DFT results

Q: What does r2SCAN+U+rVV10 give for BaCaCl₈Mn₂ (P-3)?
A: The nearest neighbours (Mn–Cl) is 2.34 Å, the nearest neighbours (Ca–Cl) is 2.69 Å and the nearest neighbours (Ba–Cl) is 3.47 Å.